Simulation summary

crystal	space group	functional	result
AgCuBr3	C2/c	r2SCAN+U+rVV10	PDOS(E_F) of silver 4d orbitals per eV per atom of Ag 0.87; PDOS(E_F) of copper 3d orbitals per eV per atom of Cu 0.89; PDOS(E_F) of bromine 4p orbitals per eV per atom of Br 1.01
Sr2Rh4AuSn3	P-4m2	r²SCAN	PDOS(E_F) of strontium 4d orbitals per eV per atom of Sr 0.31; PDOS(E_F) of rhodium 4d orbitals per eV per atom of Rh 0.43; PDOS(E_F) of gold 5d orbitals per eV per atom of Au 0.18; PDOS(E_F) of tin 5s orbitals per eV per atom of Sn 0.043; PDOS(E_F) of tin 5p orbitals per eV per atom of Sn 0.36
Mo₂C	R3̄m	r²SCAN	PDOS(E_F) of molybdenum 4d orbitals per eV per atom of Mo 0.67; PDOS(E_F) of carbon 2p orbitals per eV per atom of C 0.095
BiAlRhO₆	P3̄1c	r²SCAN	PDOS(E_F) of bismuth 6s orbitals per eV per atom of Bi 0.023; PDOS(E_F) of bismuth 6p orbitals per eV per atom of Bi 0.018; PDOS(E_F) of aluminum 3p orbitals per eV per atom of Al 0.011; PDOS(E_F) of rhodium 4d orbitals per eV per atom of Rh 1.11; PDOS(E_F) of oxygen 2p orbitals per eV per atom of O 0.20
Mg₃Pd₁₂Sb	P4/mmm	r²SCAN	PDOS(E_F) of palladium 4d orbitals per eV per atom of Pd 0.78; PDOS(E_F) of antimony 5s orbitals per eV per atom of Sb 0.030; PDOS(E_F) of antimony 5p orbitals per eV per atom of Sb 0.26
Ti2FeB2	P4/mbm	r²SCAN	PDOS(E_F) of titanium 3d orbitals per eV per atom of Ti 0.50; PDOS(E_F) of iron 3d orbitals per eV per atom of Fe 0.58; PDOS(E_F) of boron 2p orbitals per eV per atom of B 0.10
HoCoGa₅	P4/mmm	r²SCAN	PDOS(E_F) of holmium 5d orbitals per eV per atom of Ho 0.28; PDOS(E_F) of cobalt 3d orbitals per eV per atom of Co 0.50; PDOS(E_F) of gallium 4s orbitals per eV per atom of Ga 0.030; PDOS(E_F) of gallium 4p orbitals per eV per atom of Ga 0.16
SrIrBN	P4/nmm	r²SCAN	PDOS(E_F) of strontium 4d orbitals per eV per atom of Sr 0.047; PDOS(E_F) of iridium 5d orbitals per eV per atom of Ir 1.17; PDOS(E_F) of boron 2p orbitals per eV per atom of B 0.062; PDOS(E_F) of nitrogen 2p orbitals per eV per atom of N 0.15